Computed values

* trigonal UTlKI6 (P-31c, no. 163): r2SCAN+U m(U) 2.06 μ_B